Calculated properties

HSE06 (on a learned potential's structures, which DFT didn't relax again where its forces were small, with any size correction from that potential's own relaxations, and in HSE06's lattice) gives monoclinic HfNO₃Ta (space group P2₁, monoclinic) (ion: Cu, by: interstitial, directions: 1) a copper interstitial migration energy along the most favorable pathway (HSE06) of 1.66 eV.
HSE06 (on a learned potential's structures, which DFT didn't relax again where its forces were small, with any size correction from that potential's own relaxations, and in HSE06's lattice) gives rhombohedral CrBO₃ (chromium borate) (space group R3̄c, rhombohedral) (ion: Cu, by: interstitial, directions: 1) a copper interstitial migration energy along the most favorable pathway (HSE06) of 0.57 eV.